Calculated properties

Q: What does GGA-PBEsol give for Fe on Co's site in CoSi2 (Fm-3m) (remark: not checked against measurements)?
A: The relative formation energy of Fe (most stable site = 0) under extreme Co-rich conditions, at which a native defect forms at no energy cost is 0.64 eV, the relative formation energy of Fe (most stable site = 0) under extreme Si-rich conditions, at which a native defect forms at no energy cost is 0.00 eV and the E$_{f}$ − E$_{f}$,min for Fe sites at mid-range chemical potentials is 0.22 eV.